Mo5NbTa2 [I4/mmm, No. 139], titanium dopant on a niobium site (Ti_Nb), 1/4 substitution
functional: PBEsol
mean density of states in a window of roughly ±0.4 eV centred on EF: 0.607 states/eV per atom

MoNi2Ti3 [P4/mmm, No. 123], neutral titanium-on-nickel antisite defect (Ti_Ni), supercell size: 24 atoms
functional: MS0
mean density of states in a window of roughly ±0.4 eV centred on EF: 1.042 states/eV per atom